First-principles data

| compound | space group | system | observed | functional | remark | result |
|---|---|---|---|---|---|---|
| Li4ZnBeO4 | I-42m | - | - | AFQMC on cohesion (against r2SCAN) | - | change in cohesive energy on going from DFT to auxiliary-field QMC 0.00 eV/atom |
| MgScNb2N5 | Cm | - | - | r2SCAN | - | crystal density 5.07 g/cc; cohesive energy Ec 6.06 eV/atom |
| Sn2WO7 | P1 | - | - | r2SCAN+rVV10 | - | total magnetic moment per atom 0.00 μB per atom |
| LaMn2Al2 | I4/mmm | - | - | r2SCAN | - | crystal density 4.76 g/cc; cohesive energy Ec 3.80 eV/atom; electronic DOS g(EF) 0.514 per eV per atom |
| Mg2TaO4 | Cm | - | - | r2SCAN | - | V/N 11.3 A^3/atom |
| ThMnSiN | P4/nmm | (102) surface | - | r2SCAN | - | surface energy σ 1.13 J/m2 |
| Zr2GeN4 | Cmmm | - | - | r2SCAN | - | crystal density 5.93 g/cc; signed distance to the hull of all other phases (positive above) 44 meV/atom; cohesive energy Ec 6.13 eV/atom; electronic DOS g(EF) 0.08 per eV per atom |
| Mn3N | P6322 | - | Mn3N (phase not stated): formation enthalpy -31.2 kcal/mol (298 K) | the RPA on formation and cohesion (on r2SCAN's orbitals) | from α-Mn | RPA energy of formation ΔEf -0.24 eV/atom |